Calculated properties

We ran PBEsol ΔSCF on r2SCAN+rVV10 geometries on a surface Ta atom (bonded to 3 N, and to 2 O of the adsorbate; 0.2 Å above the adsorbate-free surface's top heavy atom) beside reacted O3 (split into 3 × O (on Ta)) on bare cubic TaN(100), distorted (coverage 0.65 per nm²) (remark: its lab check passed, but had no case like this; the thin slab distorts; the surface is metastable, as it has a lower form; the slab is probably too thin, so it may be 0.4 eV off; other products may be lower) and found that its ΔEB(Ta 4f7/2) relative to the substrate line is 0.40 eV.